formula & space group & system & theory & remark & result & experiment \\
\hline
YSc$_{2}$Pd$_{3}$ & P4/mmm & under 2.5 GPa & DFT-PBEsol & - & average DOS within approximately ±0.2 eV of the Fermi level 0.667 states/eV per atom & - \\
Cu$_{3}$Te$_{6}$BrCl$_{2}$ & P1 & - & PET-OMat-S (machine-learned potential) & - & polycrystalline shear modulus in the Voigt-Reuss-Hill approximation 8.87 GPa; VRH Young's modulus 23.08 GPa; Poisson's ratio (Hill) 0.302; longitudinal wave velocity of the polycrystalline aggregate 2.368 km/s; polycrystalline transverse sound velocity 1.261 km/s; θ$_{D}$^el 139.0 K & - \\
SrMgSi & Pnma & -1% uniaxial strain along [100] & DFT-HSE06 & - & a-axis lattice constant 7.725 Å; unit-cell parameter b 4.589 Å; c-axis lattice parameter 8.493 Å; density ρ 3.088 g/cm³; mean nearest-neighbour (NN) spacing 2.936 Å; d$_{min}$(Mg–first shell) 2.787 Å & - \\
ordered Hf$_{0.5}$Zr$_{0.5}$O$_{2}$ & Cmmm & +2.25% shear deformation between [100] and [001] & DFT-HSE06 & - & calculated band gap E$_{g}$ 5.32 eV & - \\
Rb$_{3}$KCa$_{2}$Pb$_{2}$ & Pm & - & DFT-PBEsol & - & volume per atom 49.4 Å^3/atom & - \\
C6F8O4 & P-1 & -1.5% uniaxial strain along [100] & r2SCAN+D3(BJ) & doubtful & effective mass of electrons 4.90 mₑ & - \\
Ta4CoW5 & P4/mmm & - & PBEsol+DMFT & - & largest screened d-shell local moment in the paramagnetic phase 0.956 μB; largest equal-time local magnetic moment of any d shell 1.661 μB; quasiparticle mass enhancement 1.780 & - \\
Mo$_{3}$Ni$_{2}$AgAl$_{15}$ & Cm & - & EAM (force field) & doubtful: it relaxed to a cell whose proportions differ from the given one's by over 8% & bulk modulus 81 GPa & - \\
FeNi & Pm$\bar{3}$m & - & DFT-PBEsol & - & average DOS within approximately ±0.2 eV of the Fermi level 1.595 states/eV per atom; average Fermi velocity 2.633 10⁵ m/s; electron spin polarization in an energy window around E$_{F}$ -79.02 %; largest single-site spin moment (m$_{max}$) 2.725 μB & Fe0.5Ni0.5 (alloy, Fm-3m): ordered moment 2.6 μB (for Fe, neutron diffraction and magnetometry) \\
LaCuSb$_{2}$O$_{7}$Cl & P4/mmm & - & MS0 & doubtful: it includes the strain energy of another functional's geometry & enthalpy of formation -1.66 eV/atom & - \\
CuAuInSn$_{2}$ & P3m1 & - & AM05 & - & volume per atom 22.1 Å^3/atom & - \\
AgAl$_{3}$As$_{2}$Se$_{2}$ & P$\bar{4}$m2 & - & DFT-PBEsol & - & calculated band gap E$_{g}$ 1.00 eV & - \\